Within r²SCAN+rVV10, rutile TiO₂ codoped with 1 Al_Ti and 1 Ta_Ti per 8 f.u. (lowest arrangement found, (110) film clamped to the lattice of RuO2, space group Cm) (remark: not checked against measurements; for one orientation of the dopants) is found to have a mean bond length of Ti of 1.952 Å, a shortest bond of Ti of 1.821 Å, an effective coordination number of Ti of 5.6, a largest displacement of Ti from its ideal site of 0.22 Å, a mean bond length of Al of 1.931 Å and a shortest bond of Al of 1.901 Å. α-PbO₂-structured TiO₂ with 1 Ti replaced by Sr and 2 O replaced by F in a cell of 16 formula units (lowest arrangement found, stress-free, space group C2) was studied in r²SCAN+rVV10 (remark: not checked against measurements; the α-PbO2-type cell is partly reconstructed; the α-PbO2-type cell's phonons weren't tested), where its mean bond length of Ti equals 1.937 Å, its effective coordination number of Ti equals 5.4, its mean bond length of Sr equals 2.308 Å and its effective coordination number of Sr equals 6. Within r²SCAN+rVV10, α-PbO2-type TiO2 with 2 Nd for Ti and 1 O vacancy in 16 formula units (lowest arrangement found, stress-free, space group P1) (remark: not checked against measurements; the α-PbO2-type cell is partly reconstructed; the α-PbO2-type cell's phonons weren't tested) is found to have a mean bond length of Ti of 1.926 Å, an effective coordination number of Ti of 5.2, a mean bond length of Nd of 2.414 Å and an effective coordination number of Nd of 7.1. an anatase cell of 16 TiO₂ units with lanthanum replacing 1 of the titanium atoms and 1 H in the interstices (lowest arrangement found, stress-free, space group Pm) was studied in r²SCAN+rVV10 (remark: not checked against measurements), where its mean bond length of Ti equals 1.939 Å, its shortest bond of Ti equals 1.715 Å, its effective coordination number of Ti equals 5.7, its largest displacement of Ti from its ideal site equals 0.30 Å, its mean bond length of La equals 2.337 Å and its shortest bond of La equals 2.301 Å. a rutile TiO₂ supercell (8 formula units) with 1 Ge substituting for Ti ((001) film at +2% biaxial strain, space group P-1) was studied in r²SCAN+rVV10 (remark: not checked against measurements), where its mean bond length of Ti equals 1.956 Å, its shortest bond of Ti equals 1.862 Å, its effective coordination number of Ti equals 5.8, its largest displacement of Ti from its ideal site equals 0.14 Å, its mean bond length of Ge equals 1.913 Å and its shortest bond of Ge equals 1.882 Å. Within r²SCAN+rVV10, anatase TiO₂ co-doped with 1 Y on Ti and 1 Cl on O sites per 8 formula units (lowest arrangement found, stress-free, space group Cm) (remark: not checked against measurements; functionals give different space groups) is found to have a mean bond length of Ti of 1.940 Å, a shortest bond of Ti of 1.820 Å, an effective coordination number of Ti of 5.4, a largest displacement of Ti from its ideal site of 0.32 Å, a mean bond length of Y of 2.224 Å and a shortest bond of Y of 2.137 Å. Within r²SCAN+rVV10, the (100) 180° DW in the tetragonal phase of BaTiO₃ (with a and b clamped to SrTiO3) is found to have a mean bond length of Ti (inside a domain) of 2.001 Å, a mean bond length of Ba (inside a domain) of 2.825 Å, a mean bond length of Ti (at the wall) of 2.001 Å, a mean bond length of Ba (at the wall) of 2.824 Å, a mean bond length of Ba (at the moving wall's transition state) of 2.823 Å and a mean bond length of Ti (at the moving wall's transition state) of 1.993 Å. Within r²SCAN+rVV10, calcium- and tantalum-doped TiO₂ anatase (1 Ca and 2 Ta in place of titanium in 16 formula units) (lowest arrangement found, stress-free, space group P1) (remark: not checked against measurements) is found to have a mean bond length of Ti of 1.948 Å, an effective coordination number of Ti of 5.8, a mean bond length of Ca of 2.180 Å, an effective coordination number of Ca of 5.7, a mean bond length of Ta of 1.962 Å and an effective coordination number of Ta of 5.8. a rutile TiO₂/SnO₂ (110) superlattice (1 and 3 cation planes in turn, stress-free, space group Pm) was studied in r²SCAN+rVV10 (remark: not checked against measurements), where its mean bond length of Ti equals 1.948 Å, its shortest bond of Ti equals 1.815 Å, its effective coordination number of Ti equals 5.1, its largest displacement of Ti from its ideal site equals 0.23 Å, its mean bond length of Sn equals 2.051 Å and its shortest bond of Sn equals 2.042 Å. the rutile modification of TiO₂ ((111) film at -2% biaxial strain, space group C2/m) was studied in r²SCAN+rVV10 (remark: not checked against measurements), where its mean bond length of Ti equals 1.939 Å, its shortest bond of Ti equals 1.928 Å, its effective coordination number of Ti equals 6, its largest displacement of Ti from its ideal site equals 0.00 Å and its largest displacement of O from its ideal site equals 0.02 Å. Within r²SCAN+rVV10, anatase TiO₂ with 2 O replaced by N and 1 O vacancy per 16 f.u. (lowest arrangement found, stress-free, space group Pm) (remark: not checked against measurements) is found to have a mean bond length of Ti of 1.937 Å and an effective coordination number of Ti of 5.7. Within r²SCAN+rVV10, the rutile modification of TiO₂ ((110) film strained 25% of the way to the lattice of MoO2, space group Imma) (remark: not checked against measurements) is found to have a mean bond length of Ti of 1.949 Å, a shortest bond of Ti of 1.887 Å, an effective coordination number of Ti of 5.9, a largest displacement of Ti from its ideal site of 0.09 Å and a largest displacement of O from its ideal site of 0.01 Å. Within r²SCAN+rVV10, the rutile modification of TiO₂ ((100) film strained 25% of the way to the lattice of RuO2, space group Pnnm) (remark: not checked against measurements; its symmetry isn't settled) is found to have a mean bond length of Ti of 1.959 Å, a shortest bond of Ti of 1.956 Å, an effective coordination number of Ti of 6, a largest displacement of Ti from its ideal site of 0.00 Å and a largest displacement of O from its ideal site of 0.01 Å. Within r²SCAN+rVV10, rutile TiO₂ with 2 Ti replaced by Y and 2 interstitial hydrogen in a supercell of 8 formula units (lowest arrangement found, stress-free, space group Ima2) (remark: not checked against measurements) is found to have a mean bond length of Ti of 1.936 Å, a shortest bond of Ti of 1.800 Å, an effective coordination number of Ti of 5.3, a largest displacement of Ti from its ideal site of 0.35 Å, a mean bond length of Y of 2.232 Å and a shortest bond of Y of 2.207 Å. anatase TiO2 with 1 Dy for Ti and 1 Ta for Ti in 8 formula units (lowest arrangement found, stress-free, space group P1) was studied in r²SCAN+rVV10 (remark: not checked against measurements), where its mean bond length of Ti equals 1.939 Å, its shortest bond of Ti equals 1.792 Å, its effective coordination number of Ti equals 5.7, its largest displacement of Ti from its ideal site equals 0.29 Å, its mean bond length of Dy equals 2.213 Å and its shortest bond of Dy equals 2.138 Å. Within r²SCAN+rVV10, lanthanum- and tungsten-doped TiO₂ anatase (2 La and 1 W in place of titanium in 8 formula units) (lowest arrangement found, stress-free, space group P1) (remark: not checked against measurements; the anatase cell is probably only metastable; the anatase cell is partly reconstructed) is found to have a mean bond length of Ti of 1.923 Å, an effective coordination number of Ti of 5.2, a mean bond length of La of 2.426 Å, an effective coordination number of La of 6.5, a mean bond length of W of 1.848 Å and an effective coordination number of W of 4.9. anatase-phase TiO₂ with 2 Gd substituted for Ti and 1 O atom removed in a cell of 8 formula units (lowest arrangement found, stress-free, space group P1) was studied in r²SCAN+rVV10 (remark: not checked against measurements; the anatase cell is probably only metastable; the anatase cell is partly reconstructed), where its mean bond length of Ti equals 1.889 Å, its effective coordination number of Ti equals 4.7, its mean bond length of Gd equals 2.356 Å and its effective coordination number of Gd equals 7.3. α-PbO2-type TiO2 with 2 Ge for Ti in 8 formula units (one quasi-random cell, stress-free, space group Pc) was studied in r²SCAN+rVV10 (remark: not checked against measurements; the α-PbO2-type cell's phonons weren't tested), where its mean bond length of Ti equals 1.940 Å, its effective coordination number of Ti equals 5.6, its mean bond length of Ge equals 1.899 Å and its effective coordination number of Ge equals 5.9. Within r²SCAN+rVV10, anatase-phase TiO₂ with 2 Lu substituted for Ti and 1 O atom removed in a cell of 12 formula units (lowest arrangement found, stress-free, space group P1) (remark: not checked against measurements) is found to have a mean bond length of Ti of 1.922 Å, an effective coordination number of Ti of 5.4, a mean bond length of Lu of 2.152 Å and an effective coordination number of Lu of 5.9. a rutile TiO₂/GeO₂ (110) superlattice (2 and 1 cation planes in turn, stress-free, space group Cmmm) was studied in r²SCAN+rVV10 (remark: not checked against measurements), where its mean bond length of Ti equals 1.942 Å, its shortest bond of Ti equals 1.924 Å, its effective coordination number of Ti equals 6, its largest displacement of Ti from its ideal site equals 0.03 Å, its mean bond length of Ge equals 1.914 Å and its shortest bond of Ge equals 1.893 Å. a rutile TiO₂ supercell (8 formula units) with 1 Sc and 1 V substituting for Ti atoms (lowest arrangement found, stress-free, space group P1) was studied in r²SCAN+rVV10 (remark: not checked against measurements), where its mean bond length of Ti equals 1.940 Å, its shortest bond of Ti equals 1.820 Å, its effective coordination number of Ti equals 5.5, its largest displacement of Ti from its ideal site equals 0.19 Å, its mean bond length of V equals 1.790 Å and its shortest bond of V equals 1.720 Å. an anatase cell of 8 TiO₂ units with gallium replacing 2 of the titanium atoms and 2 H in the interstices (lowest arrangement found, stress-free, space group P21) was studied in r²SCAN+rVV10 (remark: not checked against measurements), where its mean bond length of Ti equals 1.940 Å, its effective coordination number of Ti equals 5.8, its mean bond length of Ga equals 1.974 Å, its effective coordination number of Ga equals 5.9, its mean bond length of H equals 0.996 Å and its effective coordination number of H equals 1. oxygen-deficient Al-doped rutile TiO₂ (2 Ti-site Al and 1 O vacancy in 16 f.u.) (one quasi-random cell, stress-free, space group Cm) was studied in r²SCAN+rVV10 (remark: not checked against measurements), where its mean bond length of Ti equals 1.936 Å, its shortest bond of Ti equals 1.742 Å, its effective coordination number of Ti equals 5.6, its largest displacement of Ti from its ideal site equals 0.40 Å, its mean bond length of Al equals 1.904 Å and its shortest bond of Al equals 1.854 Å. Within r²SCAN+rVV10, anatase TiO2 with 1 Ca for Ti and 2 F for O in 8 formula units (lowest arrangement found, stress-free, space group P-42m) (remark: not checked against measurements) is found to have a mean bond length of Ti of 1.920 Å, a shortest bond of Ti of 1.826 Å, an effective coordination number of Ti of 5.6, a largest displacement of Ti from its ideal site of 0.23 Å, a mean bond length of Ca of 2.364 Å and a shortest bond of Ca of 2.363 Å. Within r²SCAN+rVV10, a rutile TiO₂ supercell (12 formula units) containing 2 oxygen vacancies and 4 Al substituting for Ti (lowest arrangement found, stress-free, space group Pmma) (remark: not checked against measurements) is found to have a mean bond length of Ti of 1.923 Å, a shortest bond of Ti of 1.807 Å, an effective coordination number of Ti of 5.2, a largest displacement of Ti from its ideal site of 0.37 Å, a mean bond length of Al of 1.844 Å and a shortest bond of Al of 1.790 Å.